| Compound | Symmetry | System | Theory | Remark | Result |
|---|---|---|---|---|---|
| NbS6SnTi | P3m1 | under uniaxial strain of +2% in the [11-20] direction | PBE+D3(BJ) | - | DOS within ~0.2 eV of EF 0.309 states/eV per atom; total energy per atom referenced to zero strain 3.141 meV atom⁻¹; uniaxial tensile stress (negative in compression) 2.636 GPa |
| CsCl-type AgZn | - | - | r²SCAN | without LO-TO splitting | top zone-centre optical mode 157 cm-1 |
| ordered Hf0.5Ti0.5Si2 | F222 | - | GGA-PBE | - | lattice constant a 4.935 Å; unit-cell parameter b 8.451 Å; cell parameter along the c axis 8.773 Å; crystallographic density Dx 6.148 g cm⁻³; average distance from each atom to its closest neighbor 2.597 Å |
| GeHfO6Zn2 | R3 | - | MACE-MPA-0+D3(BJ) (machine-learned potential) | - | formation enthalpy -2.25 eV/atom |
| BaMgO7Te2 | Ama2 | under uniaxial strain of -3% in the [100] direction | GGA-PBE | doubtful | directional harmonic mean hole mass ⟨1/mh*⟩⁻¹ 1.546 m_0 |
| AgCs3O | P6_3/mmc | (10-10) in-plane biaxial strain of -3% | GGA-PBEsol | - | total energy per atom referenced to zero strain 5.549 meV atom⁻¹; average in-plane stress (tensile positive) -0.755 GPa |
| Hf2SnSiO8 | I-4m2 | -4.5% biaxial strain in the (110) plane, other dimensions held | r²SCAN | - | total energy per atom referenced to zero strain 87.91 meV atom⁻¹; average in-plane stress (tensile positive) -28.48 GPa |
| Br2ClTl3 | P-6m2 | - | rSCAN | - | directional harmonic mean hole mass ⟨1/mh*⟩⁻¹ 0.441 m_0 |